Task: estimate the r²SCAN-D4/SMD//B3LYP-D4 with no outer waters result for the ligand substitution reaction [Fe(NH<sub>3</sub>)<sub>3</sub>(H<sub>2</sub>O)<sub>3</sub>]³⁺ + NH<sub>3</sub> → [Fe(NH<sub>3</sub>)<sub>4</sub>(H<sub>2</sub>O)<sub>2</sub>]³⁺ + H<sub>2</sub>O in water (remark: the same calculation in ωB97M-V/SMD missed its lab check; the method's mean absolute error on like measurements is 8.8 log units).
Answer: log stability constant (log₁₀ K) at 25 °C 4.5